Simulation summary

compound; symmetry; case; functional; result; lab value
Lu₂MnGa₆; Fm3̄m, no. 225; -; GGA-PBE; enthalpy of formation -0.42 eV per atom; -
ZrGa; I41/amd; -; GGA-PBE; "mass density 6.88 g cm⁻³; energy relative to competing phases -39 meV/atom; E_coh 5.05 eV per atom; density of states at the Fermi level 0.54 per eV per atom"; -
Cs₂ThCl₆; P3̄m1, no. 164; -; G0W0@r2SCAN; computed smallest vertical QP gap minus fundamental QP gap (G₀W₀ without e–h interaction) 0.00 eV; -
Ti₆Ni₈Be₁₅; Fm3̄m, no. 225; -; r²SCAN; mean atomic volume 10.2 A^3/atom; -
LaBS₃; Pna2₁, no. 33; -; r²SCAN; magnetic moment 0.00 μB per atom; -
CdSi₄P₄Cl₂; P312, no. 149; -; r2SCAN+rVV10; mean atomic volume 22.3 A^3/atom; -
Lu₃O₄I; Cmcm, no. 63; -; GGA-PBE; computed energy band gap 4.25 eV; -
KLuCo2O5; P4/mmm; -; r2SCAN+U; "max. atomic moment 2.71 μ_B; μ0M 0.00 T; energy gain of the FM state over the most stable alternative spin configuration -366 meV per magnetic atom"; -
LiBOF2; Pna21; -; GGA-PBE; enthalpy of formation -2.74 eV per atom; -
LaSCl; Pnma; -; HSE; computed energy band gap 3.85 eV; -
orthorhombic Li₂NiO₂; -; -; r2SCAN+rVV10; "mass density 3.81 g cm⁻³; energy relative to competing phases -13 meV/atom; E_coh 4.47 eV per atom"; -
HfCoBC; P4/nmm, no. 129; -; r²SCAN; mean atomic volume 10.3 A^3/atom; -
Na₆(C₂)(CN₂)₂; Fmmm, no. 69; -; r²SCAN; magnetic moment 0.00 μB per atom; -
NaNiPO₄·3H₂O; P3, no. 143; -; r2SCAN+U+rVV10; enthalpy of formation -1.55 eV per atom; -
Eu3PbO; Pm-3m; -; r²SCAN; enthalpy of formation -1.69 eV per atom; -
Mg(OH)₂·H₂O; C2, no. 5; species: H2O, start: crystal; r2SCAN+D3; total mass fraction releasable as H₂O 47.2 %; -
CsBiTe₂; R3̄m, no. 166; -; r²SCAN; high-frequency dielectric constant ε∞ (r2SCAN) 9.93; -
BaMn₂OS₂; P4/mmm, no. 123; -; r2SCAN+rVV10; "current spin polarization along the optimal direction 0.0 %; largest altermagnetic band splitting 0.00 eV; mean altermagnetic spin-splitting energy ⟨ΔE⟩ 0.000 eV; stabilization energy of the best altermagnetic state over the best non-altermagnetic state -1.5 meV per magnetic atom"; -
InTe₂; P3̄m1, no. 164; -; r2SCAN+rVV10; "mass density 6.81 g cm⁻³; energy relative to competing phases 112 meV/atom; E_coh 2.79 eV per atom; density of states at the Fermi level 0.54 per eV per atom"; -
Heusler Ni₂MnSb; -; -; r2SCAN+rVV10; enthalpy of formation -0.21 eV per atom; -
CsZnAs; P6₃/mmc, no. 194; temperature: 300, carriers: electrons, doping: 19; phonons at Γ and the response to a field (r2SCAN+rVV10); "AMSET input static dielectric constant ε0 12.5; effective polar phonon energy 16 meV"; -
NaAgAl₂Se₄; I4̄, no. 82; -; r2SCAN+rVV10; magnetic moment 0.00 μB per atom; -
SbSeBr; Pnma, no. 62; -; HSE; computed energy band gap 1.92 eV; band gap 1.84 eV (SbSI type)
Co₂Sb₅Te; C2/m, no. 12; -; r²SCAN; "mass density 7.47 g cm⁻³; energy relative to competing phases 43 meV/atom; E_coh 3.16 eV per atom; density of states at the Fermi level 0.29 per eV per atom"; -